DFT results

Q: What does HSE06 give for the Rh$_{C}$ defect in 4H-SiC (4H polytype, quasi-cubic (k) C site, charge -1, Rh relaxed off the site) (remark: from a small supercell, whose images affect the defect strongly)?
A: The length of each of the 3 shortest Rh–Si contacts, counting neighbors of Rh and of its unrelaxed position is 2.21 angstrom, the Rh–Si stretching force constant for the 3 nearest Si atoms among the neighbors of Rh and of its initial site is 12.9 eV/Å², the Rh–Si distance (4th nearest Si among the neighbors of Rh and of its original site) is 2.24 angstrom and the Rh–Si stretching force constant for the 4th nearest Si among the neighbors of Rh and of its initial site is 12.5 eV/Å².